Simulation summary

Formula & Symmetry & Theory & Volume [Å³ per atom] \\
\hline
Zr$_{2}$HfSe$_{3}$Te$_{3}$ & Cm & r2SCAN+D3(BJ) & 28.4 \\
SnIn$_{2}$Ag$_{12}$ & I4/m & PBEsol & 17.6 \\
BiCuSr & Cmcm & r²SCAN & 27.7 \\
AsP & R-3m & r2SCAN+D3(BJ) & 20.0 \\